DFT results

A-type Y2O3 (P-3m1), As substituting for O (4-fold site), 3.7% As by DFT (PBEsol) -> net spin magnetic moment per cell 1 μ_B, largest atomic spin magnetic moment 0.365 μ_B
Sr3B2O6 (R-3c), Ge at the B position (Ge(B)), on 1 of 8 sublattice sites by rev-vdW-DF2 -> net spin magnetic moment per cell 1 μ_B, largest atomic spin magnetic moment 0.266 μ_B
ScLiNa2Cl6 (R3), Cd at the Na position (Cd(Na)) (site 2 of 2), on 1 of 6 sublattice sites by vdW-DF-cx -> net spin magnetic moment per cell 1 μ_B, largest atomic spin magnetic moment 0.552 μ_B
Ni4Zr3Sb2As2 (Fmm2), neutral As vacancy defect (Vac(As)), periodic cell with 33 atoms by DFT (r2SCAN) (remark: doubtful) -> net spin magnetic moment per cell 0.924 μ_B
MnCu2TeO6 (R3), neutral Mn-on-Cu antisite (6-fold site), 40-atom cell by N12 -> net spin magnetic moment per cell 10 μ_B, largest atomic spin magnetic moment 2.599 μ_B
TaCo4Ag (F-43m), neutral Ag-on-Co antisite, 24-atom cell by DFT (PBEsol) (remark: doubtful) -> net spin magnetic moment per cell 8.899 μ_B
AlGa7N5P3 (Pm), neutral Ga vacancy defect (Vac(Ga)) (site 1 of 7), periodic cell with 32 atoms by r²SCAN+D3(BJ) (remark: doubtful: the moment doesn't fit the electron count, so bands are partly filled on this k-mesh) -> net spin magnetic moment per cell 0.880 μ_B, largest atomic spin magnetic moment 0.389 μ_B
Ru3Ca2O8 (P1), vanadium at the Ru position (site 2 of 3), on 1 of 6 sublattice sites by DFT (r2SCAN) -> net spin magnetic moment per cell 5 μ_B, largest atomic spin magnetic moment 1.312 μ_B
Mg4Zn3O7 (R3), neutral Zn vacancy, 28-atom cell by LAK -> net spin magnetic moment per cell 2 μ_B, largest atomic spin magnetic moment 0.240 μ_B
Co3C2Se2O10 (C2/m), Ir at the Co position (Ir(Co)) (site 1 of 2), on 1 of 6 sublattice sites by r²SCAN+rVV10 -> net spin magnetic moment per cell 14 μ_B, largest atomic spin magnetic moment 2.627 μ_B
monoclinic SnCu2S3, I at the S position (I(S)) (site 3 of 3), on 1 of 18 sublattice sites by DFT (PBEsol) (remark: doubtful: the moment doesn't fit the electron count, so bands are partly filled on this k-mesh) -> net spin magnetic moment per cell 0.649 μ_B, largest atomic spin magnetic moment 0.075 μ_B
Gd4Sr3O9 (R3), neutral O vacancy defect (Vac(O)) (site 1 of 3), periodic cell with 32 atoms by DFT (PBEsol) -> net spin magnetic moment per cell 56 μ_B, largest atomic spin magnetic moment 6.836 μ_B
MgGeSn2O6 (R3), Ga substituting for Sn (site 2 of 2), 1 in 8 by DFT (PBEsol) (remark: doubtful: the cell isn't fully relaxed) -> net spin magnetic moment per cell 0.994 μ_B, largest atomic spin magnetic moment 0.109 μ_B
AsS2 (P21), Zn at the As position (Zn(As)) (site 3 of 4), on 1 of 8 sublattice sites by PBEsol+D3 -> net spin magnetic moment per cell 0.989 μ_B, largest atomic spin magnetic moment 0.180 μ_B
GaSc2YN4 (Pm), neutral N vacancy defect (Vac(N)) (next to 1 Ga, 1 Sc and 2 Y), periodic cell with 32 atoms by mTASK -> net spin magnetic moment per cell 1 μ_B, largest atomic spin magnetic moment 0.236 μ_B
PbCl2-type CaF2, Na at the Ca position (Na(Ca)), on 1 of 8 sublattice sites by DFT (PBEsol) -> net spin magnetic moment per cell 1 μ_B, largest atomic spin magnetic moment 0.137 μ_B